crystal, theory, distance to the nearest Ta atom (at its lowest site) [Å], height above the clean surface's outermost atom (at its lowest site) [Å], Bader charge (at its lowest site) [e], magnitude of its Hirshfeld spin moment (at its lowest site) [μB]
one adsorbed Ir atom on a (110)-oriented Ta substrate compressed by 1.5% along both in-plane directions, r²SCAN+rVV10, 2.45, 1.76, -1.20, 0.00